DFT results

Calculations on the complex formed by substitutional yttrium on the hafnium site and a hydrogen interstitial defect (Y_Hf–H_i) in HfZrO4 [Pc] (polar orthorhombic, layer-by-layer Hf/Zr ordering on (001), defect charge +1, total spin 1/2, defect point group ≈ C1) with DFT-HSE06 yield a net spin on all the H atoms of 0.00 electrons, a net spin on all the Hf atoms of -0.01 electrons, a net spin on all the O atoms of 1.04 electrons, a net spin on all the Y atoms of 0.00 electrons and a net spin on all the Zr atoms of -0.03 electrons.